DFT results

| formula | symmetry | case | functional | remark | E_surf [J/m2] |
|---|---|---|---|---|---|
| orthorhombic TaNiIr(210) surface | Pnma | spin polarization neglected | r2SCAN | - | 2.53 |
| tetragonal MgHgCd2S4(114) surface | I-42m | - | r2SCAN | - | 0.58 |
| SnGeSeS | Pmn21 | (010) surface | r²SCAN+rVV10 | - | 0.26 |
| orthorhombic Pb4Sn2Sb2O13(100) surface | C222_1 | - | r2SCAN | - | 1.00 |
| trigonal AcMg2Bi2(01-12) surface | P-3m1 | - | r²SCAN+rVV10 | - | 0.54 |
| triclinic Ca6La6ScGa6Al6Hf6SbO48(01-1) surface | P1 | - | r2SCAN | - | 1.34 |
| TaSbO4 | Pna21 | (010) surface | r²SCAN+rVV10 | - | 1.18 |
| cubic Na8Li(CN2)3(N3)3(110) surface | Pm-3m | - | r2SCAN | may be polar | 0.66 |
| trigonal NaYZn2Te4(01-12) surface | P-3m1 | - | r²SCAN+rVV10 | - | 0.44 |
| monoclinic Ni5Si3(111) surface | C2/c | spin polarization neglected | r2SCAN | - | 2.00 |
| orthorhombic Ni4Bi3(100) surface | Cmcm | spin polarization neglected | r²SCAN+rVV10 | - | 0.83 |
| In16O17 | I-4m2 | (105) surface | r2SCAN | - | 0.75 |
| CeV4O12 | I41/acd | (001) surface | r2SCAN | - | 0.61 |
| Cd3Zn5Br16 | P2/m | (001) surface | r²SCAN+rVV10 | - | 0.11 |
| ilmenite-type MgGeO3(10-14) surface | - | - | r2SCAN | - | 1.39 |
| orthorhombic Tl2SrTiSe4(001) surface | P2_12_12 | - | r²SCAN+rVV10 | - | 0.33 |
| rhombohedral Ti5Ge2N8(0001) surface | R-3m | - | r2SCAN | - | 0.06 |
| cubic PaRu3B(111) surface | Pm-3m | - | r2SCAN | - | 2.55 |
| cubic In8AsO8(331) surface | Fm-3m | - | PBEsol | - | 0.49 |
| rhombohedral Sc8C3P4(10-11) surface | R-3m | - | r2SCAN | - | 1.11 |
| cubic CoSbTe(211) surface | P2_13 | spin polarization neglected | r2SCAN | may be polar | 1.00 |
| GdTiNbO6 | Pna21 | (310) surface | r2SCAN | - | 1.06 |
| Lu5Zr2TiN8 | C2/m | (11-1) surface | r2SCAN | - | 1.43 |
| hexagonal Hf4InGaC2(20-21) surface | P-6m2 | - | r2SCAN | - | 2.03 |